Calculations on SnMgLi₂Se₄ (space group P2/m, no. 10) with r2SCAN yield a heat of formation of -1.1 eV per atom.